Simulation summary

1. CdZn4Te5 (Cm), (010) surface, 8.7 Å film: HSE06 calculated energy band gap 2.55 eV
2. RaCd2P2 (P-3m1): HSE06 formation energy from the elements -0.64 eV/atom
3. In3S4 (I41/amd), Al substituting for In (4-fold site), 1 in 12: LDA DOS near E_F (about ±0.4 eV) 0.233 states/eV per atom
4. As2 Ga1 In6 P5 (Cm), neutral antisite Ga on the As sublattice (Ga_As) (site 2 of 2), 42-atom cell, chemical potentials of the pure elements: r2SCAN+D3(BJ) (remark: doubtful) energy of formation 2.08 eV
5. Ag2 Se8 Sn3 (C2/m), (100) facet, 12.5 Å slab: PBEsol WF 5.61 eV
6. Cs1 Cu1 Na2 O2 (I4/mmm): r2SCAN unit-cell edge length a 4.607 Å, lattice parameter c 9.975 Å
7. Se1 Si1 Y2 (P4/mmm), neutral missing Y atom (V_Y) (next to 2 Se and 4 Si), 32-atom host supercell: optB88-vdW DOS near E_F (about ±0.4 eV) 0.370 states/eV per atom
8. C1 N5 Ta2 W4 (P3m1), Ti dopant on a W site (Ti_W) (site 1 of 4), 6.25% Ti-doped: r2SCAN DOS near E_F (about ±0.4 eV) 0.312 states/eV per atom
9. Ge2 Si1 Sr5 (I4/mcm): r2SCAN unit-cell edge length a 8.147 Å, lattice parameter c 15.77 Å
10. ordered Cd₀.₅Zn₀.₅S (Pmc2₁), (010) facet, 6.9 Å slab: evGW0@PBEsol calculated minimum direct energy gap 3.940 eV
11. Au1 Sb1 Tl1 (Pna2₁), neutral antisite Tl on the Sb sublattice (Tl_Sb) (site 2 of 2), 24-atom host supercell: N12 DOS near E_F (about ±0.4 eV) 0.369 states/eV per atom
12. Ba1 Cu1 Pd1 Sb2 (P4/nmm), neutral interstitial C (Cᵢ), 30-atom host supercell: r2SCAN maximum atomic displacement in the host lattice 0.284 Å
13. Al3 Co1 Ni1 Rh1 (P3m1), (112̄0) facet, 8.2 Å slab: r2SCAN magnetization M 0.19 μB per atom
14. Cu2 S1 Se2 Sn1 (Cmc2₁), (110) facet, 5.9 Å slab: r2SCAN+D3(BJ)-ATM surface energy per unit area 0.48 J/m²
15. In1 Pt2 S3 (P3̄m1): HLE17 DOS near E_F (about ±0.4 eV) 0.347 states/eV per atom
16. Sc2Ir6B (Fm-3m), (111) surface, 9.2 Å film: HSE06 calculated energy band gap 0.00 eV